monoclinic Cu$_{6}$Zn$_{3}$Ga (#11); DFT (r2SCAN); shear elastic modulus: 43 GPa; modulus of elasticity: 117 GPa
trigonal Rb$_{2}$Pb$_{2}$Ge$_{2}$O$_{7}$ (#164); r2SCAN+rVV10; magnetic moment per atom: 0.00 μ_B/atom
orthorhombic Sn$_{2}$(PO$_{4}$)Cl (#40); hybrid DFT (HSE06); theoretical band gap: 3.52 eV
Ti3CoN (Cmcm); DFT (r2SCAN); ΔH$_{f}$: -1.01 eV per atom
monoclinic SrYBiSe$_{4}$ (#10); r2SCAN+rVV10 (remark: with spin-orbit coupling); signed distance to the hull of all other phases (positive above): 42 meV/atom
Zr2Ga2AlC4 (P63/mmc); DFT (r2SCAN); mass density: 5.98 g/cc; E$_{coh}$ per atom: 6.00 eV per atom; DOS(E$_{F}$): 0.116 per eV per atom
NaV3O7 (Pnma); r2SCAN+U; compression modulus: 45 GPa
tetragonal GdVO$_{4}$ (#141), ion: H, by: interstitial, directions: 1; a search for hops corrected in HSE06 (with a learned potential, which alone relaxed some or all structures); hydrogen interstitial migration energy along the most favorable pathway (HSE06): 0.34 eV
orthorhombic Ga$_{2}$VO$_{4}$ (#74); r2SCANh; cell volume per atom: 10.3 Å3/atom
orthorhombic Sc$_{6}$IrAg$_{5}$(132) (#65); DFT (r2SCAN); work function Φ: 3.60 eV
monoclinic Be$_{2}$Si$_{2}$AsP$_{3}$ (#5); DFT (r2SCAN); ΔH$_{f}$: -0.41 eV per atom
monoclinic Cs$_{4}$Cu$_{3}$F$_{10}$ (#12); r2SCAN+U+rVV10; maximum magnetic moment on an individual atom: 0.79 μ_B; saturation magnetisation μ_0M_s: 0.00 T; energy advantage of parallel spin alignment over the best alternative arrangement: -3 meV per magnetic atom